Within HLE16, In on the Pb site (In(Pb)) in SrPbHf2O6 in Amm2 (1 out of 4) is found to have a total magnetization of the cell of 1 μ_B and a maximum site-projected spin moment of 0.481 μ_B. Cu substituting for Si (site 2 of 3) in HP2-SiS2 in P21/c (1 in 12) was studied in BLYP+D3 (remark: doubtful), where its total magnetization of the cell equals 0.110 μ_B and its maximum site-projected spin moment equals 0.032 μ_B. Within r2SCAN meta-GGA, neutral P on the S site (P(S)) (site 5 of 6) in NaYP2S6 in P-1 (simulation box of 40 atoms) is found to have a total magnetization of the cell of 1 μ_B and a maximum site-projected spin moment of 0.343 μ_B. A neutral H vacancy (site 3 of 3) in SrMg2H6 in P4/mmm (72-atom cell) was studied in r2SCAN meta-GGA, where its total magnetization of the cell equals 1 μ_B and its maximum site-projected spin moment equals 0.026 μ_B.